DFT results

[HSE06] TiTa₈(100) in I4/mmm, 4.9 Å thick film (remark: doubtful: it includes the strain energy of another functional's geometry): surface energy = 2.63 J/m2
[MACE-MPA-0 (machine-learned potential)] La₃Cu₂Sn₂(100) in Immm, 6.6 Å thick film: surface energy = 0.90 J/m2
[r2SCAN] Y₂GeSb(001) in Cmcm, 4.1 Å thick film: surface energy = 0.97 J/m2
[r2SCAN+SOC] ordered CdS₀.₆Te₀.₄(112̄0) in R3m, 4.3 Å thick film (remark: doubtful: it includes the strain energy of another functional's geometry): surface energy = 0.26 J/m2
[rev-vdW-DF2] Nb3Ni2 in I4/mmm, (110) surface, 9.0 Å film (remark: doubtful: it includes the strain energy of another functional's geometry): surface energy = 2.32 J/m2
[MACE-MPA-0 (machine-learned potential)] IrRhCoNi(112̄0) in R3m, 3.9 Å thick film: surface energy = 2.36 J/m2
[r2SCAN] NaTlO2 in I41/amd, (101) surface, 8.5 Å film: surface energy = 0.60 J/m2
[HSE06] ZrPd₂Cu(100) in Pmmn, 9.1 Å thick film (remark: doubtful: it includes the strain energy of another functional's geometry): surface energy = 1.62 J/m2